{"formula": "TlCoF6", "sg": "R-3, No. 148", "xc": "r²SCAN+rVV10", "volume [Å³ per atom]": 12.9}
{"formula": "HfAuIn", "sg": "F-43m, No. 216", "xc": "PET-MAD-S 1.6 (machine-learned potential)", "shear modulus (Hill average) [GPa]": 40.68, "Young's modulus (Hill average) [GPa]": 109.4, "elastic constant C11 [GPa]": 156.9, "elastic constant C12 [GPa]": 98.11, "elastic constant C44 [GPa]": 50.53, "Poisson's ratio (Hill average)": 0.345}